First-principles data

When Al3O7P [R3m] is calculated with r²SCAN, the largest squared electromechanical coupling factor for thickness-shear vibration is 7.8 %, the maximum clamped-film piezoelectric constant e_31,f is 0.70 C m⁻² and the energy harvesting figure of merit in the optimum orientation is 7.2 GPa. When epsilon-VO5P [Cc] is calculated with r²SCAN, the largest squared electromechanical coupling factor for thickness-shear vibration is 13.7 %, the maximum clamped-film piezoelectric constant e_31,f is 0.83 C m⁻² and the energy harvesting figure of merit in the optimum orientation is 6.7 GPa. When In2FeTeSe3 [P1] is calculated with r²SCAN+rVV10 and PBEsol+U, the largest squared electromechanical coupling factor for thickness-shear vibration is 1.1 %, the maximum clamped-film piezoelectric constant e_31,f is 0.20 C m⁻² and the energy harvesting figure of merit in the optimum orientation is 0.35 GPa. When Ba4GeP4 [P-43n] is calculated with r²SCAN+rVV10 and r²SCAN, the largest squared electromechanical coupling factor for thickness-shear vibration is 0.3 %, the maximum clamped-film piezoelectric constant e_31,f is 0.12 C m⁻² and the energy harvesting figure of merit in the optimum orientation is 0.09 GPa. When InAl3Sb4 [P-43m] is calculated with r²SCAN+rVV10 and r²SCAN, the largest squared electromechanical coupling factor for thickness-shear vibration is 0.1 %, the maximum clamped-film piezoelectric constant e_31,f is 0.08 C m⁻² and the energy harvesting figure of merit in the optimum orientation is 0.1 GPa. When Zn3GeTe2F6 [C2] is calculated with r²SCAN, the largest squared electromechanical coupling factor for thickness-shear vibration is 6.8 %, the maximum clamped-film piezoelectric constant e_31,f is 0.45 C m⁻² and the energy harvesting figure of merit in the optimum orientation is 2.4 GPa. We ran r²SCAN+U and HSE06 on the magnesium manganese vanadium oxide Mg2MnVO6 [P1] and found that its largest squared electromechanical coupling factor for thickness-shear vibration is 16.0 %, its maximum clamped-film piezoelectric constant e_31,f is 1.58 C m⁻² and its energy harvesting figure of merit in the optimum orientation is 10.9 GPa. We ran r²SCAN on the tantalum vanadium oxide Ta9VO25 [I-4] and found that its largest squared electromechanical coupling factor for thickness-shear vibration is 0.1 %, its maximum clamped-film piezoelectric constant e_31,f is 0.25 C m⁻² and its energy harvesting figure of merit in the optimum orientation is 0.1 GPa. When Zn2InSbO6 [R3] is calculated with r²SCAN, the largest squared electromechanical coupling factor for thickness-shear vibration is 3.0 %, the maximum clamped-film piezoelectric constant e_31,f is 0.66 C m⁻² and the energy harvesting figure of merit in the optimum orientation is 2.8 GPa. When the strontium sulfide SrS3 [P-42_1m] is calculated with r²SCAN, the largest squared electromechanical coupling factor for thickness-shear vibration is 5.0 %, the maximum clamped-film piezoelectric constant e_31,f is 0.43 C m⁻² and the energy harvesting figure of merit in the optimum orientation is 1.9 GPa. When the lanthanum gold tin sulfide La3AuSnS7 [P6_3] is calculated with r²SCAN, the largest squared electromechanical coupling factor for thickness-shear vibration is 8.0 %, the maximum clamped-film piezoelectric constant e_31,f is 0.91 C m⁻² and the energy harvesting figure of merit in the optimum orientation is 4.7 GPa. We ran r²SCAN on Al2MgSiN4 [I-42m] and found that its largest squared electromechanical coupling factor for thickness-shear vibration is 3.4 %, its maximum clamped-film piezoelectric constant e_31,f is 0.83 C m⁻² and its energy harvesting figure of merit in the optimum orientation is 8.9 GPa. We ran r²SCAN on Ag3NSeO3 [R3c] and found that its largest squared electromechanical coupling factor for thickness-shear vibration is 6.7 %, its maximum clamped-film piezoelectric constant e_31,f is 0.38 C m⁻² and its energy harvesting figure of merit in the optimum orientation is 1.4 GPa. We ran r²SCAN+rVV10 and r²SCAN on MoO2Cl2·H2O [Pmn21] and found that its largest squared electromechanical coupling factor for thickness-shear vibration is 10.2 %, its maximum clamped-film piezoelectric constant e_31,f is 0.39 C m⁻² and its energy harvesting figure of merit in the optimum orientation is 3.7 GPa. We ran r²SCAN on Ag2SrSiSeS3 [P1] and found that its largest squared electromechanical coupling factor for thickness-shear vibration is 4.2 %, its maximum clamped-film piezoelectric constant e_31,f is 0.40 C m⁻² and its energy harvesting figure of merit in the optimum orientation is 1.3 GPa. When SrK2P4O12 [I-4] is calculated with r²SCAN, the largest squared electromechanical coupling factor for thickness-shear vibration is 3.3 %, the maximum clamped-film piezoelectric constant e_31,f is 0.23 C m⁻² and the energy harvesting figure of merit in the optimum orientation is 1.0 GPa. When ordered Mg0.5Cd0.25Zn0.25S [I-42m] is calculated with r²SCAN, the largest squared electromechanical coupling factor for thickness-shear vibration is 3.3 %, the maximum clamped-film piezoelectric constant e_31,f is 0.28 C m⁻² and the energy harvesting figure of merit in the optimum orientation is 1.2 GPa. When MgEu2Si2O7 [P-42_1m] is calculated with PBEsol+U, the largest squared electromechanical coupling factor for thickness-shear vibration is 0.1 %, the maximum clamped-film piezoelectric constant e_31,f is 0.15 C m⁻² and the energy harvesting figure of merit in the optimum orientation is 0.35 GPa. We ran r²SCAN+U and HSE06 on CuFeCr4S8 [F-43m] and found that its largest squared electromechanical coupling factor for thickness-shear vibration is 0.0 %, its maximum clamped-film piezoelectric constant e_31,f is 0.03 C m⁻² and its energy harvesting figure of merit in the optimum orientation is 0 GPa. We ran r²SCAN on the strontium indium aluminum oxide Sr2InAlO5 [Cmc2_1] and found that its largest squared electromechanical coupling factor for thickness-shear vibration is 4.1 %, its maximum clamped-film piezoelectric constant e_31,f is 0.40 C m⁻² and its energy harvesting figure of merit in the optimum orientation is 1.6 GPa. When GdY3O6 [C2] is calculated with r²SCAN and HSE06, the largest squared electromechanical coupling factor for thickness-shear vibration is 0.0 %, the maximum clamped-film piezoelectric constant e_31,f is 0.01 C m⁻² and the energy harvesting figure of merit in the optimum orientation is 0 GPa. When MoO3 [Pc] is calculated with r²SCAN+rVV10 and r²SCAN, the largest squared electromechanical coupling factor for thickness-shear vibration is 80.3 %, the maximum clamped-film piezoelectric constant e_31,f is 5.43 C m⁻² and the energy harvesting figure of merit in the optimum orientation is 77.4 GPa. When the silver copper aluminum telluride AgCuAl2Te4 [I-4] is calculated with r²SCAN+rVV10 and r²SCAN, the largest squared electromechanical coupling factor for thickness-shear vibration is 0.1 %, the maximum clamped-film piezoelectric constant e_31,f is 0.05 C m⁻² and the energy harvesting figure of merit in the optimum orientation is 0 GPa. We ran r²SCAN on ordered Mg0.5Zn0.5S [Pmn2_1] and found that its largest squared electromechanical coupling factor for thickness-shear vibration is 3.7 %, its maximum clamped-film piezoelectric constant e_31,f is 0.40 C m⁻² and its energy harvesting figure of merit in the optimum orientation is 2.3 GPa. We ran r²SCAN on Ag2HgGeS4 [I-42m] and found that its largest squared electromechanical coupling factor for thickness-shear vibration is 5.5 %, its maximum clamped-film piezoelectric constant e_31,f is 0.46 C m⁻² and its energy harvesting figure of merit in the optimum orientation is 1.7 GPa. We ran r²SCAN on Y2Cu2O2SeS [P4mm] and found that its largest squared electromechanical coupling factor for thickness-shear vibration is 2.5 %, its maximum clamped-film piezoelectric constant e_31,f is 0.40 C m⁻² and its energy harvesting figure of merit in the optimum orientation is 0.9 GPa. We ran r²SCAN on the barium lanthanum aluminum oxide BaLaAlO4 [P2_12_12_1] and found that its largest squared electromechanical coupling factor for thickness-shear vibration is 0.1 %, its maximum clamped-film piezoelectric constant e_31,f is 0.13 C m⁻² and its energy harvesting figure of merit in the optimum orientation is 0.1 GPa. We ran r²SCAN+rVV10 and r²SCAN on HgCdS2 [I-42d] and found that its largest squared electromechanical coupling factor for thickness-shear vibration is 8.8 %, its maximum clamped-film piezoelectric constant e_31,f is 0.62 C m⁻² and its energy harvesting figure of merit in the optimum orientation is 2.9 GPa. We ran r²SCAN on ordered ZnSe0.2S0.8 [I-4m2] and found that its largest squared electromechanical coupling factor for thickness-shear vibration is 0.3 %, its maximum clamped-film piezoelectric constant e_31,f is 0.10 C m⁻² and its energy harvesting figure of merit in the optimum orientation is 0.1 GPa. We ran r²SCAN+rVV10 and r²SCAN on Zn2GeTe4 [I-42m] and found that its largest squared electromechanical coupling factor for thickness-shear vibration is 0.1 %, its maximum clamped-film piezoelectric constant e_31,f is 0.05 C m⁻² and its energy harvesting figure of merit in the optimum orientation is 0.03 GPa. When the bismuth magnesium indium oxide BiMg2InO6 [R3] is calculated with r²SCAN, the largest squared electromechanical coupling factor for thickness-shear vibration is 0.6 %, the maximum clamped-film piezoelectric constant e_31,f is 0.42 C m⁻² and the energy harvesting figure of merit in the optimum orientation is 1.6 GPa. When AgInCr4Se8 [F-43m] is calculated with r²SCAN and HSE06, the largest squared electromechanical coupling factor for thickness-shear vibration is 0.0 %, the maximum clamped-film piezoelectric constant e_31,f is 0.02 C m⁻² and the energy harvesting figure of merit in the optimum orientation is 0 GPa.